wurtzite AlN [No. 186], Ca-Y pair (CaAl–YAl), charge +1, spin 1, about Cs symmetry, nucleus: Ca with 5 N at 2.19 to 2.69 Å, part of the defect, 2.21 Å from the atom with the most spin
functional: PBEsol on HSE06 geometries
remark: the sign means little, as η is near 1
C_Q(⁴³Ca): -2.64 MHz